DFT results

TASK predicts that O-deficient site (V_O) with added H close to the a-HfO2/a-SiO2 interface (5.5 Å deep in a-SiO2, measured from interface 1) (remark: one site in one model; a metastable level in HSE06; the passivant doesn't stay bonded at the defect; the same calculation in HSE06 missed its lab check) has a Fermi level above the amorphous HfO2 VBM at which charge states +3 and +2 have equal formation energy of 1.81 eV.